Crystal & Symmetry & Functional & Electron DOS effective mass [m₀] & Effective density of states at the conduction band edge at 300 K [cm⁻³] & Spacing of the two lowest CBs [eV] & m_h* [m₀] & Density of states effective mass of holes [m₀] & N_v at 300 K [cm⁻³] \\
\hline
NaYGeO₄ & Pnma, No. 62 & DFT (r2SCAN) & 0.46 & 7.7e+18 & 1.12 & 3.4 & 6.7 & 4.4e+20 \\